DFT results

- N_O in low-density a-InGaZnO4 (5.24 g/cm³), Fermi level at the conduction band minimum, against ½N2 and ½O2: HISS (remark: a learned potential made the glass; not checked against measurements, and a related check on crystals missed) formation energy standard deviation among defect sites, charge +1 0.46 eV, formation energy standard deviation among defect sites, charge -1 0.38 eV
- Cl atom loss from gas-phase GeCl2(NH2)2⁻ to give GeCl(NH2)2⁻: ωB97M-V//ωB97X-D3(BJ) (remark: not checked against measurements) dissociation energy D_0 2.56 eV
- zinc-blende Ge0.5Si0.5, point defect Cu_Ge: HSE06 hybrid DFT (remark: less sure for a partly filled d or f shell; this method missed its lab check) (-/2-) charge transition level above the VBM 0.66 eV, (-/2-) charge transition level below the CBM 0.43 eV
- clean Mo(110), C atom (bonded to H and 2 C, and to Mo of the surface; C-C 1.44 to 1.46 Å, C-surface Mo 2.46 Å) of intact adsorbed PhSH, coverage 0.89 per nm²: PBEsol ΔSCF on r2SCAN+rVV10 geometries (remark: its lab check passed, but had no case like this; at best metastable, as a reacted form is lower) C 1s core-electron binding energy (CEBE) from E_F on a scale anchored to one measured line 284.96 eV
- O(2×2)/Ru(0001) surface with hcp-site O at 1/4 ML coverage, C atom (bonded to 3 H and Si; C-Si 1.90 Å) of intact adsorbed SiMe4, coverage 0.99 per nm²: PBEsol ΔSCF on r2SCAN+rVV10 geometries (remark: not checked against measurements) core-level C 1s binding-energy shift (relative to C bonded to 3 H and Si in gaseous SiMe4, after adding the adsorbate-free surface's work function) -1.03 eV
- rutile TiO2 with 1 Ti replaced by Ge in a supercell of 8 formula units, (101) film clamped to the lattice of RuO2, space group P-1, the ideal rutile cell's axes: PBEsol on r2SCAN+rVV10 geometries (remark: this method missed its lab check) high-frequency dielectric constant along a 7.06, high-frequency dielectric constant along b 6.87, ε_∞ along c 8.19
- Si(100)-(2×1), with one H on each dimer atom, band of the C-H stretch of CH2 bonded to C and N (the lower in wavenumber of 2 such; one mode per cell) at the reacting site after the step Si-H* + Hf(NEtMe)4 → Si-NEtMe* + HfH(NEtMe)3, 1.2 nm² cell: rev-vdW-DF2 (remark: not checked against measurements; the product may have lower forms) integrated IR absorption intensity per cell, polarised along the surface normal 0.2 km/mol
- wurtzite-structure AlN with 4.17% of its cation sites occupied by Gd, stress-free, one quasi-random Al46Gd2N48 cell, single domain: r2SCAN+rVV10 (remark: not checked against measurements) C11 380 GPa, C12 139 GPa, C13 111 GPa, C33 358 GPa, C44 113 GPa
- surface of dried amorphous SiO2, with exposed Si atoms under strain and 1.4 free OH per square nanometre, O atom (in CHO2; bonded to C, and to Si of the surface) of reacted HCOOH (split into CHO2 (on Si) and H (on O)), coverage 0.69 per nm²: r2SCAN ΔSCF on r2SCAN+rVV10 geometries (remark: not checked against measurements; one small patch, and a learned potential made the glass; the surface is metastable, as it has a lower form; other products may be lower) O 1s XPS chemical shift referenced to the O atom bonded to C in the free HCOOH molecule 0.80 eV, initial-state term of ΔE_B(O 1s) relative to O attached to C in HCOOH gas 1.99 eV, O 1s final-state shift (screening part only) vs. C-bonded O in HCOOH(g) -1.19 eV
- T-phase (P42/nmc) ZrO2 (101) film with 6 layers of metal ions and vacuum on both sides, indexed on a 3.6 × 3.6 × 5.2 Å cell, bare, doped with 1 Ge for Zr per 45 Å² cell, dopants in the middle layers: one-shot HSE06 on r2SCAN+rVV10 orbitals and geometries (remark: not checked against measurements; the k-mesh can miss a band edge) ionisation energy I measured to the upper of the slab's two vacuum levels 7.91 eV, ionization energy (IE) on the side with the lower vacuum energy 7.88 eV, electron affinity of the surface with the higher vacuum level 2.37 eV, electron affinity (EA) on the lower-vacuum-level side 2.34 eV, calculated energy gap (counting any surface states) 5.54 eV
- wurtzite aluminium nitride (P6_3mc), point defect Zn_Al, charge -1: r2SCAN meta-GGA (remark: such values missed their lab check) mean N 1s BE shift vs. defect-free bulk in the initial-state approximation (3 atoms 2.0 Å from the defect centre, lower-valued of 2 groups at this distance) -0.93 eV, initial-state N 1s core-level shift (CLS, binding-energy scale) from pristine bulk for one atom in the shell 2.0 Å from the defect center, higher in value of the shell's 2 site classes -0.84 eV, initial-state ΔBE(N 1s) vs. defect-free crystal (single atom at r = 3.1 Å from defect center) -0.48 eV
- monoclinic hafnium(IV) oxide, point defect W_Hf, net spin 2 μB at charge -2 and 1 μB at charge -3, in a metastable form at charge -2: r2SCAN meta-GGA (remark: one charge is never the lowest (negative U); the same atoms are lower as another defect; one vibration describes it poorly; the host also self-traps holes; such values missed their lab check) PL FWHM (0 K, hole capture, initial charge -3) 0.43 eV